Simulation summary

| Formula | Symmetry | Case | Functional | Mean nearest-neighbour (NN) separation for lanthanum [Å] | Mean nearest-neighbour (NN) separation for yttrium [Å] |
|---|---|---|---|---|---|
| monoclinic LaYRh2In4 | C2/m | (2,2) superlattice | r2SCAN meta-GGA | 2.702 | 2.831 |